When the etch step HF(g) → F (on 1 Hf) + H (on 1 O) (HF splitting its H-F bond, starting over Hf and O) on a-HfO2 with 6.7 F/nm² (1.19 nm² cell) is calculated with r2SCAN+rVV10 (remark: one patch of a glass that a learned potential made; the surface is metastable, as it has a lower form), the ZPE correction to the adsorption energy before reaction is 0.06 eV and the zero-point correction to ΔEr, infinitely separated reactants to product is 0.10 eV.

We ran r2SCAN+rVV10 on the reaction SiH3Cl(g) → SiH3* + Cl* (dissociative adsorption; SiH3 goes to the C atom and Cl to the Si atom) at an atom of a step's edge and a top atom bonded to it (bare C and bare Si) on otherwise hydrogen-terminated 4H-SiC(0001) surface with steps one bilayer high (2.62 nm² cell) and found that its ZPE correction to the adsorption energy of the unreacted adsorbed state is 0.05 eV and its change in the product's energy relative to the separated reactants on including ZPE is 0.09 eV.

When the reaction H2O → OH* + H* (dissociative adsorption) on SiO2(0001) (α-quartz, bare, siloxane termination) (1.44 nm² cell) is calculated with r2SCAN+rVV10, the ZPE correction to the pre-reaction adsorption energy is 0.04 eV.

We ran r2SCAN+rVV10 on the reaction O-H* + HfCl4 → O-HfCl3* + HCl (first ligand exchange) on OH-terminated amorphous Al2O3 (7.2 OH/nm²) (1.11 nm² cell) (remark: one patch of a glass that a learned potential made; other bonds change too) and found that its ZPE correction to the adsorption energy of the unreacted adsorbed state is 0.02 eV and its zero-point vibrational contribution to the energy of reaction, from isolated reactants to isolated products is -0.15 eV.

When the ligand transfer F* + Sn(acac)2 → acac* + SnF(acac), which hands acac to a top Al atom (originally bonded to 5 F) on (11-20) surface of α-AlF3 (1.39 nm² cell) is calculated with r2SCAN+rVV10, the ZPE correction to the adsorption energy before reaction is 0.02 eV and the difference in zero-point vibrational energy between the separated products and the separated reactants is 0.01 eV.

We ran r2SCAN+rVV10 on the ligand transfer F* + HCl → Cl* + HF, which hands Cl to a top Al atom (originally bonded to 4 F and 2 O) on amorphous-phase AlOF (1.39 nm² cell) (remark: one site of one small amorphous model; the starting site has a lower form) and found that its ZPE correction to the adsorption energy before reaction is 0.08 eV and its difference in zero-point vibrational energy between the separated products and the separated reactants is 0.04 eV.

When the reaction SiMe2(NMe2)2 → SiMe2(NMe2)* + NMe2* (dissociative adsorption) on bare TiN(100) (1.16 nm² cell) is calculated with r2SCAN+rVV10 (remark: its electronic state is in doubt), the ZPE correction to the adsorption energy of the unreacted adsorbed state is -0.01 eV.

When the etch step (*Si)GeCl3 + Cl(g) → *Si• + GeCl4(g) (Cl• breaking the last Ge-Si back bond, from the Ge side) on Si(111), with one H on each top Si atom (1.15 nm² cell) is calculated with r2SCAN+rVV10 (remark: without the halogen atom's spin-orbit coupling), the ZPE correction to the adsorption energy before reaction is 0.01 eV and the difference in zero-point vibrational energy between the separated products and the separated reactants is 0.02 eV.

When the reaction Hf-N-H* + SiH2Cl2 → Hf-N-SiH2Cl* + HCl (next cycle's ligand exchange; following N-H* + HfCl4 → N-HfCl3* + HCl and then N-HfCl3* + NH3 → N-HfCl2(NH2)* + HCl and then N-HfCl2(NH2)* + NH3 → N-HfCl(NH2)2* + HCl and then N-HfCl(NH2)2* + NH3 → N-Hf(NH2)3* + HCl; the grafted Hf is bonded to one N and two NH2 of the surface) on β-Si3N4(0001) substrate with reactive-site densities of 6.0 NH2/nm² and 6.0 NH/nm² (1.50 nm² cell) is calculated with r2SCAN+rVV10, the ZPE correction to the adsorption energy of the unreacted adsorbed state is 0.07 eV.

When the ligand transfer F* + Si(CH3)4 → CH3* + SiF(CH3)3, which hands CH3 to a top Zr atom (originally bonded to 5 F and 3 O) on fluorinated monoclinic ZrO2(-111), with 18.0 F per nm² (1.33 nm² cell) is calculated with r2SCAN+rVV10 (remark: the starting site has a lower form; the surface is metastable, as it has a lower form), the ZPE correction to the adsorption energy before reaction is 0.02 eV.

We ran r2SCAN+rVV10 on the reaction H(g) + Br* → HBr(g) (abstraction by a radical) at a surface Ge atom on Ge(111):Br (1.25 nm² cell) and found that its ZPE correction to the adsorption energy of the unreacted adsorbed state is 0.02 eV and its zero-point vibrational contribution to the energy of reaction, from isolated reactants to isolated products is 0.14 eV.

We ran r2SCAN+rVV10 on the etch step F2(g) → F (on a further Ge) + F (on the site's own Ge), with none of the surface's bonds parted (the first reaction of F2 near the Ge-Si dimer bond of (*Ge)2(*SiF)GeF) on Si0.5Ge0.5(100)-(2×1) with one F per dimer atom (1.22 nm² cell) (remark: one random arrangement of the alloy) and found that its ZPE correction to the adsorption energy before reaction is 0.03 eV.

We ran r2SCAN+rVV10 on the reaction In(CH3)3(g) → In(CH3)2* + CH3* (dissociative adsorption; In(CH3)2 goes to the N atom and CH3 to the Al atom) at two top atoms that surface each other across a trough (bare Al and bare N) on clean (10-10)-oriented AlN surface (1.23 nm² cell) and found that its ZPE correction to the adsorption energy of the unreacted adsorbed state is 0.00 eV and its change in the product's energy relative to the separated reactants on including ZPE is -0.01 eV.

When the reaction NH3(g) + H* → NH2* + H2(g) (exchange with a surface group; the molecule's H atom bonds to the surface group's H atom, and the rest of the molecule stays on the surface) at a surface Ga atom on GaN (11-20) surface, otherwise clean (1.14 nm² cell) is calculated with r2SCAN+rVV10, the ZPE correction to the adsorption energy of the unreacted adsorbed state is 0.13 eV and the zero-point vibrational contribution to the energy of reaction, from isolated reactants to isolated products is -0.15 eV.